According to RPBE ΔSCF on r²SCAN+rVV10 geometries, a Ru atom (bonded to 10 C) of intact adsorbed RuCp2 on clean (110) surface of RuAl (at a coverage of 1.00/nm²) (remark: not checked against measurements; at best metastable, as a reacted form is lower; a charge-transfer final state, so the main line may lie higher; less sure for a transition metal in a compound) has a core-level Ru 3d5/2 binding-energy shift (relative to Ru bonded to 10 C in gaseous RuCp2, after adding the adsorbate-free surface's work function) of -0.67 eV.

According to PBEsol ΔSCF on r²SCAN+rVV10 geometries, a Ru atom (in C8H8O2Ru; bonded to 6 C, and to 2 Ru of the surface) of reacted tricarbonyl(1,3-cyclohexadiene)ruthenium (split into C8H8O2Ru (on Ru) and CO (on Ru)) on adsorbate-free Ru (0001) facet (at a coverage of 0.99/nm²) (remark: not checked against measurements; other products may be lower; less sure for a transition metal in a compound) has a core-level Ru 3d5/2 binding-energy shift (relative to Ru bonded to 7 C in gaseous Ru(chd)(CO)3, after adding the adsorbate-free surface's work function) of -2.00 eV.